r2SCAN+rVV10 gives AuSn4Se2S (space group P2/m, monoclinic) a permittivity at 633 nm (ε1) of -3.7 and a permittivity at 633 nm (ε2) of 23.